Calculated properties

Within r2SCAN + spin-orbit coupling, mobile electrons in TbAsO4 in No. 141 is found to have a Seebeck coefficient (1e+18 cm⁻³ doping, 600 K) of -485 μV K⁻¹, a Seebeck coefficient (1e+19 cm⁻³ doping, 600 K) of -290 μV K⁻¹ and a Seebeck coefficient (1e+20 cm⁻³ doping, 600 K) of -119 μV K⁻¹. TaLi4N3 in No. 73 (at a temperature of 300 K) was studied in r2SCAN, where its grain-interior phonon thermal conductivity parallel to a at 100 nm grain size equals 4.8 W/m·K, its intragrain lattice thermal conductivity along b for a grain size of 100 nm equals 4.0 W/m·K and its c-axis κph within one 100 nm crystallite equals 3.8 W/m·K. Sr6Te3Se2S in No. 12 was studied in r2SCAN+rVV10, where its vibrational Helmholtz energy A_vib at 50 K equals 20 meV per atom, its vibrational Helmholtz energy A_vib at 100 K equals 14 meV per atom, its vibrational Helmholtz energy A_vib at 200 K equals -12 meV per atom, its vibrational Helmholtz energy A_vib at 298 K equals -50 meV per atom, its vibrational Helmholtz energy A_vib at 600 K equals -210 meV per atom and its vibrational Helmholtz energy A_vib at 1000 K equals -483 meV per atom. Within r2SCAN, Nb5B6 in Cmmm is found to have a root-mean-square displacement of niobium atoms along a at 298 K of 0.043 angstrom, an RMS atomic displacement (Nb, b axis, 298 K) of 0.044 angstrom, an rms vibrational amplitude of niobium in the c direction at 298 K of 0.046 angstrom, a root-mean-square displacement of boron atoms along a at 298 K of 0.059 angstrom, an RMS atomic displacement (B, b axis, 298 K) of 0.062 angstrom and an rms vibrational amplitude of boron in the c direction at 298 K of 0.061 angstrom. Within r2SCAN+U, MnSr2SbO6 in No. 87 (at a temperature of 600 K) is found to have a median phonon mean free path for heat conduction of 7.6 nm, a median velocity of the phonons responsible for heat conduction of 3.0 km/s and a median heat-carrier lifetime of 2.4 ps. Mobile electrons in PtCaGe2 in No. 71 was studied in HSE06 + spin-orbit coupling, where its Seebeck coefficient (1e+18 cm⁻³ doping, 300 K) equals -3 μV K⁻¹, its Seebeck coefficient (1e+19 cm⁻³ doping, 300 K) equals -3 μV K⁻¹, its Seebeck coefficient (1e+20 cm⁻³ doping, 300 K) equals -3 μV K⁻¹ and its Seebeck coefficient (1e+21 cm⁻³ doping, 300 K) equals -1 μV K⁻¹. V2CaO4 in No. 20 was studied in r2SCAN+U, where its minimum V–O interatomic distance equals 1.93 angstrom and its minimum Ca–O interatomic distance equals 2.31 angstrom. MgMnSe2O8 in No. 119 was studied in r2SCAN+U, where its rms atomic displacement of magnesium per Cartesian direction at 298 K equals 0.110 angstrom, its rms atomic displacement of manganese per Cartesian direction at 298 K equals 0.091 angstrom, its rms atomic displacement of selenium per Cartesian direction at 298 K equals 0.080 angstrom and its rms atomic displacement of oxygen per Cartesian direction at 298 K equals 0.114 angstrom. Within HSE06 + spin-orbit coupling, electrons in Ba(H2PO2)2 in Ccce is found to have a Seebeck coefficient (1e+18 cm⁻³ doping, 600 K) of -555 μV K⁻¹, a Seebeck coefficient (1e+19 cm⁻³ doping, 600 K) of -358 μV K⁻¹, a Seebeck coefficient (1e+20 cm⁻³ doping, 600 K) of -175 μV K⁻¹ and a Seebeck coefficient (1e+21 cm⁻³ doping, 600 K) of -74 μV K⁻¹. AlGaSeS in No. 156 was studied in r2SCAN+rVV10 and r2SCAN, where its highest longitudinal piezoelectric constant e equals 0.13 C/m², its maximum longitudinal piezoelectric strain constant equals 4.7 pC/N, its max. shear d coefficient equals 4.2 pC/N, its hydrostatic piezoelectric strain coefficient (magnitude) equals 3.3 pC/N, its largest longitudinal piezoelectric voltage constant equals 97.7 mV m/N and its highest thickness coupling coefficient k_t² equals 1.1 %. Within r2SCAN+rVV10, C6H8MnO4S2 in No. 18 is found to have a vibrational Helmholtz energy A_vib at 50 K of 186 meV per atom, a vibrational Helmholtz energy A_vib at 100 K of 185 meV per atom, a vibrational Helmholtz energy A_vib at 200 K of 179 meV per atom, a vibrational Helmholtz energy A_vib at 298 K of 168 meV per atom, a vibrational Helmholtz energy A_vib at 600 K of 115 meV per atom and a vibrational Helmholtz energy A_vib at 1000 K of 4 meV per atom. Within HSE06 + spin-orbit coupling, free holes in minrecordite CaZnC2O6 is found to have a (S²σ/τ)_max at T = 300 K of 25 ×10¹⁰ W/(m K² s), a (S²σ/τ)_max at T = 600 K of 39 ×10¹⁰ W/(m K² s) and a (S²σ/τ)_max at T = 900 K of 46 ×10¹⁰ W/(m K² s).